Calculated properties

1. ZnSnGe2O4 (space group Cm): DFT-LDA V/N 12.8 Å^3/atom
2. WCu (space group P4/mmm), -1% equibiaxial strain in (001): DFT (PBE) (remark: doubtful) avg. in-plane stress (+ = tension) -3.071 GPa
3. CdZnTe2 (space group P4/mmm): DFT (PBEsol) V/N 24.8 Å^3/atom
4. Ba₂Ti₂Fe₂As₄O (space group I4/mmm), +3.6% equibiaxial strain in (001): DFT (PBE) (remark: doubtful) calculated energy gap 0.00 eV; vs experiment: unstrained Ba2Ti2Fe2As4O (I4/mmm): band gap 0 eV (a metal, no gap)
5. ordered Cd₀.₅Zn₀.₅SnO₃ (space group R3): DFT (r2SCAN) lattice parameter a 5.412 Å, length of lattice vector c 14.47 Å, crystal density 6.940 g/cc, average nearest-neighbour interatomic distance 2.065 Å, shortest Sn nearest-neighbour distance 2.037 Å, longest center-to-vertex distance in the Sn coordination polyhedron 2.135 Å
6. WPtS₄ (space group P6̄m2), -1% equibiaxial strain in (0001): GFN1-xTB (tight binding) density of states within about 0.2 eV of the Fermi energy 0.661 states/eV per atom, energy relative to the unstrained structure 1.072 meV per atom, avg. in-plane stress (+ = tension) -0.890 GPa
7. CeNiAs (space group P63/mmc): DFT (PBE) density of states within about 0.2 eV of the Fermi energy 1.877 states/eV per atom, near-E_F spin polarization 60.97 %, largest on-site spin moment 0.537 μB
8. hcp Cd: vdW-DF-C09 calculated energy gap 0.00 eV; vs experiment: band gap 0 eV (a metal, no gap)
9. PbHgSe₂ (space group P3m1), lattice parameters set to PbHgS₂ values: r²SCAN+D3(BJ) average nearest-neighbour interatomic distance 2.663 Å, mean Se-site bond distance (CN = 3) 2.663 Å
10. MnNiCl₄, 2D form: r²SCAN+rVV10 conduction band minimum below the vacuum level 5.10 eV
11. CdAg2Sn (space group F-43m): PET-OMat-S (machine-learned potential) E_form 0.07 eV/atom
12. Fe₂Pt₃PdNi₂ (space group Pmm2): TPSS (remark: doubtful: it includes the strain energy of another functional's geometry) E_form -0.15 eV/atom
13. Co₃Pt₂Cu₃ (space group P4mm): SevenNet-l3i5 (machine-learned potential) V/N 12.4 Å^3/atom
14. C1b NiMnSb: DFT (PBEsol) bulk elastic modulus 128 GPa
15. BaZnOSe (space group Pm), -3% equibiaxial strain in (001): DFT (PBE) longest center-to-vertex distance in the Zn coordination polyhedron 2.054 Å, strain component in the direction normal to (001) 3.162 %
16. kalsilite (KAlSiO₄) (space group P6₃): WC (remark: doubtful: it includes the strain energy of another functional's geometry) E_form -2.81 eV/atom; vs experiment: formation enthalpy -2114.5 kJ/mol (kalsilite, 298 K)